r2SCAN+rVV10 run on Hf0.5Zr0.5O2 in the antipolar Pbca structure, dual-substituted on the cation sublattice with 6.25% Y and 3.12% W, no applied stress, one SQS realization with cell contents Zr15Hf14Y2WO64 (remark: not checked against measurements) finished: pseudocubic short-axis length = 5.026 Å, intermediate pseudocubic lattice constant = 5.080 Å, largest pseudocubic lattice parameter = 5.247 Å
GGA-PBEsol run on polar orthorhombic (Pca21) Hf0.5Zr0.5O2 with Sn on 6.25% of the cation sites, Hf15Zr15Sn2O64 SQS supercell, one configuration, matched to the polar phase's (111) plane at -2% biaxial strain, own lowest-energy orientation (remark: not checked against measurements) finished: pseudocubic short-axis length = 5.004 Å, intermediate pseudocubic lattice constant = 5.018 Å, largest pseudocubic lattice parameter = 5.201 Å
r2SCAN+rVV10 run on strontium and molybdenum co-doped tetragonal-phase HfO2 (P42/nmc), at 3.12% and 3.12% of cation sites, respectively, no applied stress, one SQS realization with cell contents Hf30SrMoO64 (remark: not checked against measurements; the tetragonal cell is distorted, and is tetragonal only on average) finished: pseudocubic short-axis length = 5.068 Å, intermediate pseudocubic lattice constant = 5.076 Å, largest pseudocubic lattice parameter = 5.205 Å
DFT-LDA run on La:HfO2 in the antipolar Pbca phase, 12.5 cation% La, with compensating V_O on 3.12% of O sites, Hf28La4O62 SQS supercell, one configuration, matched to the polar phase's (001) plane at -2% biaxial strain, own lowest-energy orientation (remark: not checked against measurements) finished: pseudocubic short-axis length = 4.948 Å, intermediate pseudocubic lattice constant = 5.107 Å, largest pseudocubic lattice parameter = 5.249 Å